| Compound | Case | Method | Remark | Result |
|---|---|---|---|---|
| methylated amorphous SiO₂ as a model for SiOCH, with 2.8 Si–CH₃ nm⁻² and 1.4 OH nm⁻² | SnCl4 adsorbed, 1.45 nm² cell, gas at 10 Pa | transition-state theory on HSE06-D3(BJ)//r²SCAN+rVV10 | not checked against measurements; one patch of a glass that a learned potential made; the slab may have a lower form | log10 of the equilibrium fractional coverage by the intact molecule, ignoring reactions (250 °C) -7.3 |
| clean W(110) | dichlorobis(cyclopentadienyl)hafnium adsorbed on a full inhibitor layer of aniline (bound by aniline → C6H6N* + ½ H2; 2.0 per nm²), less one molecule per cell,, 1.48 nm² cell, gas at 10 Pa | transition-state theory on rev-vdW-DF2//r²SCAN+rVV10 | not checked against measurements; with estimated vibrations | log10 of the equilibrium fractional coverage by the intact molecule, ignoring reactions (250 °C) -1.0 |
| NH₂/NH-terminated amorphous Si₃N₄ (4.3 NH₂/nm², 4.3 NH/nm²) | WCl5 adsorbed on a full inhibitor layer of acetic acid (bound by AcOH + NH2* → C2H3O2* + NH3; 4.3 per nm²), 1.16 nm² cell, gas at 10 Pa | transition-state theory on r²SCAN+rVV10 | not checked against measurements; one patch of a glass that a learned potential made; the slab has a lower form; with estimated vibrations | log10 of the equilibrium fractional coverage by the intact molecule, ignoring reactions (400 °C) -6.3 |
| clean TiN(100) | tetrakis(dimethylamido)hafnium adsorbed, 1.16 nm² cell, gas at 10 Pa | transition-state theory on rev-vdW-DF2//r²SCAN+rVV10 | not checked against measurements | log10 of the equilibrium fractional coverage by the intact molecule, ignoring reactions (250 °C) 0.0 |
| clean Ru(0001) | HfCl4 adsorbed on a full inhibitor layer of hexanethiol (bound by HexSH → C6H13S* + ½ H2; 5.7 per nm²), less one molecule per cell,, 1.57 nm² cell, gas at 10 Pa | transition-state theory on r²SCAN+rVV10 | not checked against measurements; with estimated vibrations | log10 of the equilibrium fractional coverage by the intact molecule, ignoring reactions (250 °C) -8.4 |
| amorphous Al₂O₃ with 7.2 OH per 100 Å² of surface | benzotriazole adsorbed, 1.11 nm² cell, gas at 10 Pa | transition-state theory on optB88-vdW//r²SCAN+rVV10 | not checked against measurements; includes a surface proton's move; one patch of a glass that a learned potential made; the slab has a lower form | log10 of the equilibrium fractional coverage by the intact molecule, ignoring reactions (250 °C) -0.5 |